crystal  symmetry  method  E_f [eV/atom]
lead titanium bromide (PbTiBr₆)  No. 148  r2SCAN+rVV10  -1.18
lithium zinc gallium phosphide (LiZnGaP₂)  No. 115  r2SCAN+rVV10  -0.51
LaPTe  No. 65  HSE06 hybrid DFT  -1.43
zircon-type TaBO₄  -  r2SCANh  -2.95